Calculated properties

Compound  Symmetry  Theory  Remark  Formation energy per atom [eV per atom]
tetragonal MgGa₂PbN₄  I4̄2m  WC  -  -0.21
tetragonal Nb₂Mo₂V₃CrC₄  I4mm  SevenNet-0 (machine-learned potential)  -  -0.24
orthorhombic V₂TiMoSi₄  Pmm2  MACE-MPA-0 (machine-learned potential)  -  -0.32
hexagonal SrNiP  P6̄m2  rMS-RPBEl  -  -0.78
YRh2NiB  P4/mmm  DFT-r2SCAN  -  -0.75
hexagonal ZrVC₂  P6₃/mmc  DFT-PBEsol  -  -0.65
orthorhombic Hg₄BeSe₄Te  Imm2  DFT-r2SCAN  -  -0.29
hexagonal LuTaN₂  P6₃/mmc  SevenNet-0 (machine-learned potential)  -  -1.55
trigonal Al₃N₂Sb  P3m1  DFT-HSE06  -  -0.78
V2MoRh  Fm-3m  vdW-DF2  -  -0.20
hexagonal HfAgZn  P6̄m2  MS0  -  -0.18
Sc2O  P4/nmm  DFT (LDA)  doubtful: it includes the strain energy of another functional's geometry  -2.24
tetragonal AgCd₂InS₄  I4̄2m  r2SCAN+D3(BJ)  -  -0.74
hexagonal V₄AgCuC₂  P6̄m2  SOGGA11  -  -0.38
monoclinic TiZrSnS₂Se₄  Cm  r2SCAN+D3(BJ)  -  -1.14
monoclinic KAg₂PO₃S  Cm  SevenNet-l3i5 (machine-learned potential)  -  -1.26
trigonal SrMgAg₂In₂  P3̄m1  PET-MAD-S 1.6 (machine-learned potential)  -  -0.33
tetragonal Au₃Hg₂  I4/mmm  DFT-PBEsol  -  0.05
monoclinic ZrPtS₄  Cm  r2SCAN-L  doubtful: it includes the strain energy of another functional's geometry  -0.82
RuPt2AuAl2  P-4m2  DFT-PBEsol  -  -0.19
tetragonal Mg₆InSn  P4/mmm  DFT (LDA)  -  -0.10
trigonal Ga₄As₃Sb  P3m1  PET-OMat-S (machine-learned potential)  -  -0.25
NiCuAs  F-43m  RPA@r2SCAN  -  -0.09
trigonal PtPdTe₃S  P3m1  DFT (LDA)  doubtful: it includes the strain energy of another functional's geometry  -0.32